First-principles data

Within PBEsol+U, pseudolyonsite (Cu3V2O8) is found to have an electronic permittivity of 5.58, an ionic permittivity of 5.62, a refractive index of 2.36, a birefringence of 0.300, a reflectance below the gap of 0.164 and an electronic polarisability of 21.5 Å³ per formula unit.